Simulation summary

## InGaZnO<sub>4</sub> in the amorphous phase, H atom (of a hydroxyl; nearest O at 0.970 and 2.23 Å; its O has Ga at 2.02 Å (which has 5 O), Zn at 2.02 Å (5 O), Ga at 2.08 Å (5 O)) at interstitial H (charge +1; as a hydroxyl; nearest metals Ga at 2.4 Å, Ga at 2.7 Å, Zn at 2.7 Å, Ga at 2.8 Å and Ga at 3.2 Å)
HSE06 on r2SCAN geometries results
remark: such values missed their lab check, which had only other elements; a learned potential made the glass; includes a lasting rearrangement of the glass
²H NMR quadrupolar coupling parameter C_Q: 0.286 MHz
η<sub>Q</sub>: 0.01